DFT results

According to PBE+D4, a wurtzite gallium mononitride(10-10) slab [P6<sub>3</sub>mc] (t<sub>film</sub> = 11.0 Å) (remark: doubtful: it includes the strain energy of another functional's geometry) has a surface energy per unit area of 2.13 J/m^2.
According to CHGNet 0.3.0 (machine-learned potential), a tetragonal zirconium oxide(1 0 0) slab (t<sub>film</sub> = 3.6 Å) has a surface energy per unit area of 0.65 J/m^2. As measured, ZrO2 (tetragonal, P42/nmc) has a mean surface energy of 0.9 J/m² (powder, nanostructure, surface enthalpy, nanocrystalline, area from XRD crystallite size, oxide melt solution calorimetry).
According to PET-MAD-S 1.6 (machine-learned potential), a tetragonal MoGeSi(1 0 0) slab [I4mm] (t<sub>film</sub> = 8.2 Å) has a surface energy per unit area of 2.39 J/m^2.
At the PW91 level, a hexagonal Cu<sub>2</sub>GaBi(11-20) slab [P-6m2] (t<sub>film</sub> = 8.1 Å) (remark: doubtful: it includes the strain energy of another functional's geometry) shows a surface energy per unit area of 0.55 J/m^2.
According to DFT (PBEsol), a monoclinic ordered Mg<sub>0.6</sub>Zn<sub>0.4</sub>O(1 0 0) slab [C2/m] (t<sub>film</sub> = 17.3 Å) has a surface energy per unit area of 2.66 J/m^2.
According to DFT (PBE), the (0001) facet of quartz (silicon(IV) oxide) [P3<sub>2</sub>21] (t<sub>film</sub> = 9.1 Å) (remark: doubtful: it includes the strain energy of another functional's geometry) has a surface energy per unit area of 2.27 J/m^2. Experiment gives SiO2 (quartz, P3121) a mean surface energy of 0.78 J/m² (powder).
According to PET-OMat-S (machine-learned potential), an orthorhombic HfVO<sub>4</sub>(1 0 0) slab [Cmmm] (t<sub>film</sub> = 13.1 Å) has a surface energy per unit area of 0.69 J/m^2.
According to PBE+D3, the (1 0 0) facet of orthorhombic Li<sub>2</sub>GeO<sub>3</sub> (lithium metagermanate) [Cmc2<sub>1</sub>] (t<sub>film</sub> = 9.6 Å) (remark: doubtful: it includes the strain energy of another functional's geometry) has a surface energy per unit area of 0.86 J/m^2.
At the TPSS level, an orthorhombic ordered PbS<sub>0.6</sub>Se<sub>0.4</sub>(0 1 0) slab [Immm] (t<sub>film</sub> = 9.2 Å) (remark: doubtful: it includes the strain energy of another functional's geometry) shows a surface energy per unit area of 0.22 J/m^2.
According to PBEsol+D3(BJ), the (0 0 1) facet of high-temperature clinoenstatite (magnesium metasilicate) [C2/c] (t<sub>film</sub> = 7.4 Å) (remark: doubtful: it includes the strain energy of another functional's geometry) has a surface energy per unit area of 1.82 J/m^2.
At the DFT-LDA level, the (111) surface of Na2Te [Fm-3m] (4.1 Å film) shows a surface energy per unit area of 0.25 J/m^2.
At the CHGNet 0.3.0 (machine-learned potential) level, a fcc gold(1 1 1) slab (t<sub>film</sub> = 12.0 Å) shows a surface energy per unit area of 0.36 J/m^2. When Au (fcc, Fm-3m) is measured, the mean surface energy is 1.4 J/m².
At the MACE-MPA-0 (machine-learned potential) level, the (11-20) facet of hexagonal MoP (molybdenum monophosphide) [P-6m2] (t<sub>film</sub> = 9.7 Å) shows a surface energy per unit area of 2.25 J/m^2.
According to r2SCAN meta-GGA, the (111) surface of Li2O [Fm-3m] (16.0 Å film) (remark: doubtful: it includes the strain energy of another functional's geometry) has a surface energy per unit area of 0.66 J/m^2.
According to DFT (PBEsol), a S-MgCuAl<sub>2</sub>(0 0 1) slab (t<sub>film</sub> = 3.5 Å) has a surface energy per unit area of 1.62 J/m^2.
At the PET-MAD-S 1.6+D3(BJ) (machine-learned potential) level, a chalcopyrite silver gallium diselenide(1 1 0) slab (t<sub>film</sub> = 8.6 Å) shows a surface energy per unit area of 0.49 J/m^2.